DFT results

formula & symmetry & method & result \\
\hline
LaC2AtO6 & C2/c, monoclinic & r2SCAN meta-GGA & EFG tensor eigenvalue V_zz for At 466 ×10²¹ V/m²; At-site field-gradient asymmetry parameter 0.00 \\
Ba6Ti5OS15 & C222_1, orthorhombic & r2SCAN meta-GGA & EFG tensor eigenvalue V_zz for O -1.77 ×10²¹ V/m²; O-site field-gradient asymmetry parameter 0.25; modulus of the oxygen nuclear quadrupole coupling e²Qq/h 1.10 MHz; max. NQR freq. (O) 0.325 MHz \\
C13H10Br2N2O & C2/c, monoclinic & r2SCAN+rVV10 & EFG tensor eigenvalue V_zz for O -12.6 ×10²¹ V/m²; O-site field-gradient asymmetry parameter 0.82; modulus of the oxygen nuclear quadrupole coupling e²Qq/h 7.81 MHz; max. NQR freq. (O) 2.13 MHz; EFG tensor eigenvalue V_zz for N -8.90 ×10²¹ V/m²; N-site field-gradient asymmetry parameter 0.30 \\
Bi6ZrO8(PO4)2 & C2, monoclinic & r2SCAN meta-GGA & EFG tensor eigenvalue V_zz for Zr -13.5 ×10²¹ V/m²; Zr-site field-gradient asymmetry parameter 0.25; modulus of the zirconium nuclear quadrupole coupling e²Qq/h 57.6 MHz; max. NQR freq. (Zr) 17.1 MHz; EFG tensor eigenvalue V_zz for P -4.29 ×10²¹ V/m²; P-site field-gradient asymmetry parameter 0.65 \\
Gd2AgAl3 & R-3m, rhombohedral & r2SCAN meta-GGA & EFG tensor eigenvalue V_zz for Gd 7.43 ×10²¹ V/m²; Gd-site field-gradient asymmetry parameter 0.00; modulus of the gadolinium nuclear quadrupole coupling e²Qq/h 228 MHz; max. NQR freq. (Gd) 114 MHz; EFG tensor eigenvalue V_zz for Ag 1.78 ×10²¹ V/m²; Ag-site field-gradient asymmetry parameter 0.00 \\
KPbCeBr6 & P-31c & r2SCAN+U & EFG tensor eigenvalue V_zz for K 0.136 ×10²¹ V/m²; K-site field-gradient asymmetry parameter 0.00; modulus of the potassium nuclear quadrupole coupling e²Qq/h 0.199 MHz; max. NQR freq. (K) 0.099 MHz; EFG tensor eigenvalue V_zz for Pb 2.48 ×10²¹ V/m²; Pb-site field-gradient asymmetry parameter 0.00 \\
La2YRh4Ga3 & P-4m2 & r2SCAN meta-GGA & EFG tensor eigenvalue V_zz for La -4.54 ×10²¹ V/m²; La-site field-gradient asymmetry parameter 0.44; modulus of the lanthanum nuclear quadrupole coupling e²Qq/h 22.6 MHz; max. NQR freq. (La) 4.75 MHz; EFG tensor eigenvalue V_zz for Y 7.83 ×10²¹ V/m²; Y-site field-gradient asymmetry parameter 0.00 \\
C9H9ClO3 & P2_1, monoclinic & r2SCAN+rVV10 & EFG tensor eigenvalue V_zz for Cl 34.5 ×10²¹ V/m²; Cl-site field-gradient asymmetry parameter 0.10; modulus of the chlorine nuclear quadrupole coupling e²Qq/h 68.1 MHz; max. NQR freq. (Cl) 34.1 MHz \\
BaSrGaGeN & P2_1/m, monoclinic & r2SCAN+rVV10 & EFG tensor eigenvalue V_zz for Ge 3.62 ×10²¹ V/m²; Ge-site field-gradient asymmetry parameter 0.80; modulus of the germanium nuclear quadrupole coupling e²Qq/h 17.1 MHz; max. NQR freq. (Ge) 2.70 MHz; EFG tensor eigenvalue V_zz for N -2.38 ×10²¹ V/m²; N-site field-gradient asymmetry parameter 0.68 \\
Cu2Se (cuprous selenide) & P4_32_12, tetragonal & r2SCAN meta-GGA & EFG tensor eigenvalue V_zz for Cu 4.57 ×10²¹ V/m²; Cu-site field-gradient asymmetry parameter 0.47; modulus of the copper nuclear quadrupole coupling e²Qq/h 24.3 MHz; max. NQR freq. (Cu) 12.6 MHz; EFG tensor eigenvalue V_zz for Se -15.6 ×10²¹ V/m²; Se-site field-gradient asymmetry parameter 0.23 \\
TlSnVCl6 & P312 & r2SCAN+U+rVV10 & EFG tensor eigenvalue V_zz for Tl -1.94 ×10²¹ V/m²; Tl-site field-gradient asymmetry parameter 0.00; EFG tensor eigenvalue V_zz for Sn 3.57 ×10²¹ V/m²; Sn-site field-gradient asymmetry parameter 0.00; EFG tensor eigenvalue V_zz for V 6.85 ×10²¹ V/m²; V-site field-gradient asymmetry parameter 0.00 \\
Na2CeScCl8 & P2/m, monoclinic & r2SCAN+U & EFG tensor eigenvalue V_zz for Na 0.62 ×10²¹ V/m²; Na-site field-gradient asymmetry parameter 0.04; modulus of the sodium nuclear quadrupole coupling e²Qq/h 1.56 MHz; max. NQR freq. (Na) 0.778 MHz; EFG tensor eigenvalue V_zz for Sc -2.98 ×10²¹ V/m²; Sc-site field-gradient asymmetry parameter 0.23 \\
ScZr2Ni3 & P4/mmm, tetragonal & r2SCAN meta-GGA & EFG tensor eigenvalue V_zz for Sc -0.61 ×10²¹ V/m²; Sc-site field-gradient asymmetry parameter 0.00; modulus of the scandium nuclear quadrupole coupling e²Qq/h 3.23 MHz; max. NQR freq. (Sc) 0.692 MHz; EFG tensor eigenvalue V_zz for Zr 0.31 ×10²¹ V/m²; Zr-site field-gradient asymmetry parameter 0.00 \\
Ca3Ga2Al3 & P6_3/mmc, hexagonal & r2SCAN meta-GGA & EFG tensor eigenvalue V_zz for Ga -2.92 ×10²¹ V/m²; Ga-site field-gradient asymmetry parameter 0.00; modulus of the gallium nuclear quadrupole coupling e²Qq/h 12.1 MHz; max. NQR freq. (Ga) 6.04 MHz; EFG tensor eigenvalue V_zz for Al -0.79 ×10²¹ V/m²; Al-site field-gradient asymmetry parameter 0.13 \\
ZrNiGa2 & Cmcm, orthorhombic & r2SCAN meta-GGA & EFG tensor eigenvalue V_zz for Zr -2.56 ×10²¹ V/m²; Zr-site field-gradient asymmetry parameter 0.14; modulus of the zirconium nuclear quadrupole coupling e²Qq/h 10.9 MHz; max. NQR freq. (Zr) 3.26 MHz; EFG tensor eigenvalue V_zz for Ni 3.46 ×10²¹ V/m²; Ni-site field-gradient asymmetry parameter 0.53 \\
Na2Pb3PaSe6 & C2/m, monoclinic & r2SCAN+rVV10 & EFG tensor eigenvalue V_zz for Na -0.162 ×10²¹ V/m²; Na-site field-gradient asymmetry parameter 0.71; modulus of the sodium nuclear quadrupole coupling e²Qq/h 0.407 MHz; max. NQR freq. (Na) 0.220 MHz \\
BaCuZn & C2/m, monoclinic & r2SCAN meta-GGA & EFG tensor eigenvalue V_zz for Ba 6.41 ×10²¹ V/m²; Ba-site field-gradient asymmetry parameter 0.92; modulus of the barium nuclear quadrupole coupling e²Qq/h 36.6 MHz; max. NQR freq. (Ba) 20.7 MHz; EFG tensor eigenvalue V_zz for Cu 4.25 ×10²¹ V/m²; Cu-site field-gradient asymmetry parameter 0.82 \\
Fe2Co3Al & Cmmm, orthorhombic & r2SCAN meta-GGA & EFG tensor eigenvalue V_zz for Fe -0.67 ×10²¹ V/m²; Fe-site field-gradient asymmetry parameter 0.90; EFG tensor eigenvalue V_zz for Al -0.56 ×10²¹ V/m²; Al-site field-gradient asymmetry parameter 0.55; modulus of the aluminum nuclear quadrupole coupling e²Qq/h 1.97 MHz; max. NQR freq. (Al) 0.562 MHz \\
Mg3Ag2Ga4 & C2/m & r2SCAN meta-GGA & EFG tensor eigenvalue V_zz for Ag 9.63 ×10²¹ V/m²; Ag-site field-gradient asymmetry parameter 0.24 \\
Au4Zn2Sn3 & C2/m & r2SCAN meta-GGA & EFG tensor eigenvalue V_zz for Zn 6.52 ×10²¹ V/m²; Zn-site field-gradient asymmetry parameter 0.23; modulus of the zinc nuclear quadrupole coupling e²Qq/h 19.2 MHz; max. NQR freq. (Zn) 5.71 MHz \\
C8H12S2 & Cmce & r2SCAN+rVV10 & EFG tensor eigenvalue V_zz for S -26.4 ×10²¹ V/m²; S-site field-gradient asymmetry parameter 0.60; modulus of the sulfur nuclear quadrupole coupling e²Qq/h 44.3 MHz; max. NQR freq. (S) 23.4 MHz \\
SrCuMg(PO4)2 & P-1 & r2SCAN+U & EFG tensor eigenvalue V_zz for Sr 6.25 ×10²¹ V/m²; Sr-site field-gradient asymmetry parameter 1; modulus of the strontium nuclear quadrupole coupling e²Qq/h 46.1 MHz; max. NQR freq. (Sr) 7.02 MHz; EFG tensor eigenvalue V_zz for Cu -17.5 ×10²¹ V/m²; Cu-site field-gradient asymmetry parameter 0.10 \\
Mg2FeGe2 & C2/m, monoclinic & r2SCAN meta-GGA & EFG tensor eigenvalue V_zz for Fe -3.13 ×10²¹ V/m²; Fe-site field-gradient asymmetry parameter 0.68 \\
Ca5SnBr12 & C2/m, monoclinic & r2SCAN+rVV10 & EFG tensor eigenvalue V_zz for Sn 2.27 ×10²¹ V/m²; Sn-site field-gradient asymmetry parameter 0.00 \\
CsTl2SbO4 & Pmn21 & r2SCAN+rVV10 & EFG tensor eigenvalue V_zz for Sb -7.99 ×10²¹ V/m²; Sb-site field-gradient asymmetry parameter 0.67; modulus of the antimony nuclear quadrupole coupling e²Qq/h 105 MHz; max. NQR freq. (Sb) 29.3 MHz \\
Tl2(C2H2O4)(C2O4) & P2_1/c, monoclinic & r2SCAN+rVV10 & EFG tensor eigenvalue V_zz for Tl -6.87 ×10²¹ V/m²; Tl-site field-gradient asymmetry parameter 0.88; EFG tensor eigenvalue V_zz for H 2.00 ×10²¹ V/m²; H-site field-gradient asymmetry parameter 0.10; modulus of the hydrogen nuclear quadrupole coupling e²Qq/h 0.138 MHz; max. NQR freq. (H) 0.107 MHz \\
MgZr2In2 & P4/mbm, tetragonal & r2SCAN meta-GGA & EFG tensor eigenvalue V_zz for Mg 0.46 ×10²¹ V/m²; Mg-site field-gradient asymmetry parameter 0.00; modulus of the magnesium nuclear quadrupole coupling e²Qq/h 2.23 MHz; max. NQR freq. (Mg) 0.669 MHz; EFG tensor eigenvalue V_zz for Zr 6.28 ×10²¹ V/m²; Zr-site field-gradient asymmetry parameter 0.51 \\
Pu2Cl3F & C2/m & r2SCAN+U & EFG tensor eigenvalue V_zz for F 1.33 ×10²¹ V/m²; F-site field-gradient asymmetry parameter 0.87 \\
Rb2KAuO2 & Pnnm, orthorhombic & r2SCAN+rVV10 & EFG tensor eigenvalue V_zz for Rb 7.89 ×10²¹ V/m²; Rb-site field-gradient asymmetry parameter 0.91; modulus of the rubidium nuclear quadrupole coupling e²Qq/h 25.5 MHz; max. NQR freq. (Rb) 14.4 MHz; EFG tensor eigenvalue V_zz for K 6.78 ×10²¹ V/m²; K-site field-gradient asymmetry parameter 0.36 \\
KCuZrTeS2 & Cmcm, orthorhombic & r2SCAN+rVV10 & EFG tensor eigenvalue V_zz for K -0.83 ×10²¹ V/m²; K-site field-gradient asymmetry parameter 0.26; modulus of the potassium nuclear quadrupole coupling e²Qq/h 1.21 MHz; max. NQR freq. (K) 0.612 MHz; EFG tensor eigenvalue V_zz for Cu 1.70 ×10²¹ V/m²; Cu-site field-gradient asymmetry parameter 0.00 \\
RbAcSeS & R3m, rhombohedral & r2SCAN+rVV10 & EFG tensor eigenvalue V_zz for Rb -2.55 ×10²¹ V/m²; Rb-site field-gradient asymmetry parameter 0.00; modulus of the rubidium nuclear quadrupole coupling e²Qq/h 8.25 MHz; max. NQR freq. (Rb) 4.12 MHz; EFG tensor eigenvalue V_zz for Ac 12.6 ×10²¹ V/m²; Ac-site field-gradient asymmetry parameter 0.00 \\
CeCuNpS4 & P2_1/m, monoclinic & r2SCAN meta-GGA & EFG tensor eigenvalue V_zz for Cu 3.51 ×10²¹ V/m²; Cu-site field-gradient asymmetry parameter 0.91; modulus of the copper nuclear quadrupole coupling e²Qq/h 18.7 MHz; max. NQR freq. (Cu) 10.5 MHz \\